DFT results

| Crystal | Space group | Functional | Surface energy [J/m²] |
|---|---|---|---|
| ZrTa2B4(001) surface | Immm, orthorhombic | DFT (r2SCAN) | 4.02 |